Simulation summary

formula & space group & case & theory & remark & slope of the formation energy with tensile biaxial strain in the (001) plane (charge +1, Fermi level at the valence band top) [meV/%] & slope of the formation energy with tensile strain under uniaxial stress along [100] (charge +1, Fermi level at the valence band top, minimum over orientations) [meV/%] & slope of the formation energy with tensile strain under uniaxial stress along [100] (charge +1, Fermi level at the valence band top, maximum over orientations) [meV/%] \\
\hline
alpha-alumina & R$\bar{3}$c, no. 167 & O interstitial, most favourable atomic arrangement for each defect charge & DFT (r2SCAN) & the supercell may bias an open shell's anisotropy; not checked against measurements & -174 & -110 & -37 \\